When one H2 molecule on free-standing monolayer 1H-MoSe2 with O in place of one Se of the upper face is calculated with HSE06-D3(BJ) on r2SCAN+rVV10 geometries (remark: r2SCAN+rVV10 missed its lab check on the few such cases measured), the adsorption energy (in its physisorption well on the upper side, negative if bound) is -0.125 eV.
We ran rev-vdW-DF2 on r2SCAN+rVV10 geometries on one H2 molecule on free-standing graphene with a 16-atom hole (four rings, fused as in pyrene) whose 10 rim atoms are replaced by O (remark: r2SCAN+rVV10 missed its lab check on the few such cases measured) and found that its adsorption energy (in its physisorption well, negative if bound) is -0.045 eV.
When F adsorbed on Co/Si-terminated CoSi(100) (1.3 × 10¹⁴ F atoms/cm², lowest-energy position) is calculated with r2SCAN+rVV10 on rescaled rev-vdW-DF2 geometries (remark: the same calculation in rev-vdW-DF2 missed its lab check on pure metals; the slab may have a lower magnetic state; the clean slab may be magnetic), the adsorption energy (F taken from gaseous HF minus ½ H2, negative if exothermic) is -1.30 eV.
We ran rev-vdW-DF2 on atomic B on the Si-terminated MnP-type RhSi(011) surface (cell convention b < a < c, B, 1.3 nm⁻², minimum-energy site) (remark: this method missed its lab check on pure metals) and found that its adsorption energy (B taken from gaseous BH3 minus 3/2 H2, negative if exothermic) is -0.08 eV.
When N* on Si-terminated NbSi2(10-12) (1.0 × 10¹⁴ N atoms/cm², lowest-energy position) is calculated with r2SCAN+rVV10 on rescaled rev-vdW-DF2 geometries (remark: the same calculation in rev-vdW-DF2 missed its lab check on pure metals), the adsorption energy (N taken from gaseous NH3 minus 3/2 H2, negative if exothermic) is -0.33 eV.
We ran rev-vdW-DF2 on P/Pt(111) (2.1 × 10¹⁴ P atoms/cm², lowest-energy position) (remark: this method missed its lab check on pure metals) and found that its adsorption energy (P taken from gaseous PH3 minus 3/2 H2, negative if exothermic) is -2.43 eV.
We ran r2SCAN+rVV10 on the reaction AlCH3(g) → AlCH3* (adsorption of a growth species) on H-covered AlN(0001) (H on three top atoms in four, 1.00 nm² cell) (remark: not checked against measurements) and found that its adsorption energy (negative if bound) is -3.36 eV.
When P/Nb(110) (1.6 × 10¹⁴ P atoms/cm², lowest-energy position) is calculated with rev-vdW-DF2 (remark: this method missed its lab check on pure metals), the adsorption energy (P taken from gaseous PH3 minus 3/2 H2, negative if exothermic) is -2.25 eV.
We ran rev-vdW-DF2 on atomic O on the Si-terminated hexagonal MoSi2(10-11) surface (1.4 × 10¹⁴ O atoms/cm², lowest-energy position) (remark: this method missed its lab check on pure metals) and found that its adsorption energy (O taken from gaseous H2O minus H2, negative if exothermic) is -1.06 eV.
When O adsorbed on Co/Si-terminated CoSi2(110) (1.2 × 10¹⁴ O atoms/cm², lowest-energy position) is calculated with rev-vdW-DF2 (remark: this method missed its lab check on pure metals), the adsorption energy (O taken from gaseous H2O minus H2, negative if exothermic) is -1.24 eV.
We ran BEEF-vdW on rescaled rev-vdW-DF2 geometries on B adsorbed on Al/Ru-terminated RuAl(110) (1.3 × 10¹⁴ B atoms/cm², lowest-energy position) (remark: the same calculation in rev-vdW-DF2 missed its lab check on pure metals) and found that its adsorption energy (B taken from gaseous BH3 minus 3/2 H2, negative if exothermic) is -1.04 eV.
We ran r2SCAN+rVV10 on rescaled rev-vdW-DF2 geometries on C adsorbed on Si/Ti-terminated TiSi(210) (axes b < c < a, 1.0 C atoms/nm², most stable site) (remark: the same calculation in rev-vdW-DF2 missed its lab check on pure metals) and found that its adsorption energy (C taken from gaseous CH4 minus 2 H2, negative if exothermic) is 2.46 eV.
When one He atom on free-standing monolayer 1H-WS2 with a vacancy of one W and three of its S neighbours (cut from the upper face) is calculated with rev-vdW-DF2 on r2SCAN+rVV10 geometries (remark: r2SCAN+rVV10 missed its lab check on the few such cases measured; the defect has reconstructed, with an atom moved to another site), the adsorption energy (in its physisorption well on the upper side, negative if bound) is -0.027 eV and the adsorption energy (in its physisorption well on the way out below, negative if bound) is -0.032 eV.
When one H2O molecule on suspended monolayer h-BN containing a four-atom pore of one N and its three neighbours, edged by 6 atoms each terminated with one H is calculated with RPBE-D3(0) on r2SCAN+rVV10 geometries (remark: r2SCAN+rVV10 missed its lab check on the few such cases measured), the adsorption energy (in its physisorption well, negative if bound) is -0.330 eV.
When Cl/W(100) (1.2 × 10¹⁴ Cl atoms/cm², lowest-energy position) is calculated with BEEF-vdW on rescaled rev-vdW-DF2 geometries (remark: the same calculation in rev-vdW-DF2 missed its lab check on pure metals), the adsorption energy (Cl taken from gaseous HCl minus ½ H2, negative if exothermic) is -2.24 eV.
When N/Mo(100) (1.3 × 10¹⁴ N atoms/cm², lowest-energy position) is calculated with rev-vdW-DF2 (remark: this method missed its lab check on pure metals; run without spin, though it may be magnetic), the adsorption energy (N taken from gaseous NH3 minus 3/2 H2, negative if exothermic) is -1.61 eV.
We ran r2SCAN+rVV10 on the reaction AlCH3(g) → AlCH3* (adsorption of a growth species) on InN(10-10) clean surface (periodic surface cell, 1.61 nm²) (remark: not checked against measurements) and found that its adsorption energy (negative if bound) is -4.25 eV.
When atomic S on the stepped Ru(10-15) surface (1.0 × 10¹⁴ S atoms/cm², lowest-energy position) is calculated with r2SCAN+rVV10 on rescaled rev-vdW-DF2 geometries (remark: the same calculation in rev-vdW-DF2 missed its lab check on pure metals), the adsorption energy (S taken from gaseous H2S minus H2, negative if exothermic) is -3.00 eV.
We ran r2SCAN+rVV10 on rescaled rev-vdW-DF2 geometries on atomic O on the TiN(100) surface (1.4 × 10¹⁴ O atoms/cm², lowest-energy position) (remark: the same calculation in rev-vdW-DF2 missed its lab check on pure metals) and found that its adsorption energy (O taken from gaseous H2O minus H2, negative if exothermic) is -0.75 eV.
When the reaction GaCl(g) → GaCl* (adsorption of a growth species) on clean InP(111)A-(2×2) surface (periodic surface cell, 1.80 nm²) is calculated with rev-vdW-DF2//r2SCAN+rVV10 (remark: not checked against measurements), the adsorption energy (negative if bound) is -1.13 eV.
When the reaction InCl(g) → InCl* (adsorption of a growth species) on GaAs (001) (clean, c(4x4) beta reconstruction) (periodic surface cell, 1.28 nm²) is calculated with HSE06-D3(BJ)//r2SCAN+rVV10 (remark: not checked against measurements; a bond of the slab itself opens), the adsorption energy (negative if bound) is -1.21 eV.
We ran RPBE on rescaled rev-vdW-DF2 geometries on atomic O on the ferromagnetic Ni(100) surface (1.8 O atoms/nm², most stable site) (remark: the same calculation in rev-vdW-DF2 missed its lab check on pure metals) and found that its adsorption energy (O taken from gaseous H2O minus H2, negative if exothermic) is 0.03 eV.
We ran r2SCAN+rVV10 on one Ar atom on free-standing monolayer h-BN with a triangular 16-atom hole (ten B and six N) whose 12 rim atoms are replaced by O (relaxed defect has inequivalent sides, one taken as the top) (remark: r2SCAN+rVV10 missed its lab check on the few such cases measured) and found that its adsorption energy (in its physisorption well on the upper side, negative if bound) is -0.088 eV.